Relaxed structures from a DFT study of W on Hf's site next to a vacancy of Hf in HfZrO4 (Pc); polar orthorhombic phase, Hf and Zr in alternate (001) planes

They can include metastable forms, forms that only their symmetry keeps from distorting, and reference structures, such as a clean host or a free molecule. Many lattices were held, and may come from another functional. Learned potentials proposed many of the starting structures, and made any amorphous part.

A supercell with the defect (22 Hf, 96 O, 1 W and 24 Zr atoms, charge -1, net moment 1 μB), relaxed in HSE06:
143
Lattice="-5.2731 -10.1022 5.0861 -5.25 5.0511 -10.1482 5.2808 -5.0511 -10.1641" pbc="T T T"
Zr -0.116 -1.182 -17.767
O -1.361 -4.854 -16.478
O -1.388 0.175 -16.537
O -0.695 -2.194 -15.971
Hf -2.416 -6.213 -15.215
Hf 0.205 -3.867 -15.227
Hf -2.446 -1.177 -15.239
O -3.813 -5.242 -13.97
O -1.175 -4.889 -13.964
O -3.819 -0.194 -13.957
O -1.189 0.187 -13.993
O -4.599 -7.965 -13.61
O -1.91 -2.198 -13.457
O -1.922 -7.229 -13.412
O -4.523 -2.851 -13.408
O 0.741 -2.865 -13.436
Zr 2.517 -3.865 -12.772
Zr -2.742 -8.939 -12.708
Zr -5.495 -6.188 -12.688
Zr -0.148 -6.228 -12.669
Zr -2.8 -3.861 -12.683
Zr -0.142 -1.161 -12.699
Zr -2.797 1.175 -12.692
O -4.016 -10.282 -11.441
O -1.402 -9.905 -11.436
O -4.047 -5.223 -11.403
O 1.235 -5.167 -11.404
O -1.422 -4.875 -11.387
O 3.863 -4.887 -11.439
O -4.067 -0.162 -11.401
O -1.476 0.151 -11.428
O -3.358 -7.892 -10.966
O -0.717 -7.233 -10.871
O -3.35 -2.851 -10.873
O -0.686 -2.188 -10.861
O -3.382 2.24 -10.882
O 1.945 -3.127 -10.838
O -5.968 -2.176 -10.823
O -5.92 -7.193 -10.708
Hf -2.436 -11.27 -10.172
Hf 0.188 -8.904 -10.155
Hf 2.803 -6.202 -10.162
Hf -5.1 1.178 -10.152
Hf -5.054 -8.91 -10.126
Hf -2.474 -6.25 -10.128
Hf -5.085 -3.888 -10.138
Hf 0.111 -3.87 -10.079
Hf -2.469 -1.173 -10.149
O -1.183 -9.949 -8.963
O 4.2 -4.805 -9.011
O -3.803 -10.291 -8.925
O -3.828 -5.222 -8.879
O 1.447 -5.24 -8.885
O -1.218 -4.907 -8.854
O -3.858 -0.186 -8.888
O -6.47 0.199 -8.868
O -1.274 0.213 -8.909
O -6.464 -4.855 -8.849
O -4.527 -7.913 -8.365
O 0.725 -7.926 -8.356
O 3.352 -7.181 -8.363
O -1.928 -2.183 -8.36
O -1.895 -12.274 -8.343
O -1.921 -7.276 -8.348
O -7.209 -7.225 -8.291
O -4.563 -2.868 -8.33
O 0.65 -2.903 -8.289
O -7.199 -2.164 -8.319
O -4.552 2.185 -8.347
Zr -0.148 -11.211 -7.65
Zr 2.496 -8.9 -7.607
Zr -5.416 -6.272 -7.604
Zr -0.168 -6.266 -7.574
Zr -8.031 -3.856 -7.595
Zr -2.792 -3.863 -7.592
Zr 2.43 -3.802 -7.564
Zr -5.416 -1.178 -7.609
Zr -0.131 -1.134 -7.645
Zr -2.787 1.168 -7.616
Zr -2.755 -9.002 -7.514
O -4.176 -10.162 -6.452
O -1.191 -9.829 -6.444
O -1.389 0.192 -6.352
O 1.305 -10.388 -6.332
O -4.069 -5.23 -6.324
O 1.203 -5.245 -6.315
O -9.44 -5.113 -6.259
O -6.717 -4.905 -6.313
O -1.434 -4.873 -6.312
O -4.029 -0.183 -6.336
O -0.544 -12.595 -5.853
O -3.327 -7.912 -5.771
O 1.914 -7.926 -5.821
O -5.981 -7.273 -5.778
O -3.364 -2.846 -5.787
O -6.009 -2.216 -5.808
O -0.723 -2.196 -5.773
O -3.342 2.185 -5.787
O -0.701 -7.224 -5.743
O -8.585 -2.961 -5.655
O 1.909 -2.899 -5.697
W 0.207 -13.962 -5.073
Hf -5.056 -8.985 -5.056
Hf 0.145 -8.992 -5.078
Hf -5.085 -3.876 -5.065
Hf 0.158 -3.884 -5.059
Hf -2.43 -1.176 -5.096
Hf -7.663 -6.278 -5.032
Hf -2.45 -6.25 -5.034
O -9.076 -5.224 -3.829
O -3.82 -5.195 -3.802
O -6.437 -4.879 -3.801
O -1.204 -4.861 -3.785
O -3.826 -0.186 -3.82
O -1.192 0.187 -3.828
O -3.997 -10.236 -3.732
O -1.14 -9.809 -3.706
O -4.536 -7.858 -3.293
O -4.578 -2.854 -3.265
O -1.946 -2.156 -3.27
O -7.198 -7.215 -3.234
O -1.942 -7.212 -3.232
O 0.663 -2.891 -3.24
O -1.905 -12.275 -2.866
Zr -2.795 -9.012 -2.606
Zr -0.17 -6.264 -2.529
Zr -5.385 -6.245 -2.516
Zr -2.785 -3.858 -2.53
Zr -0.189 -1.2 -2.538
O -4.025 -10.308 -1.199
O -1.416 -9.899 -1.21
O -4.049 -5.205 -1.243
O -1.442 -4.858 -1.237
O -3.357 -7.901 -0.726
O -5.976 -7.244 -0.705
O -3.38 -2.802 -0.738
O -0.751 -2.199 -0.726
Hf -2.442 -11.294 0.021
Hf -5.045 -8.907 0.025
Hf -2.466 -6.242 0.003
O -3.83 -10.3 1.337
O -3.844 -5.213 1.272
O -4.529 -7.902 1.808
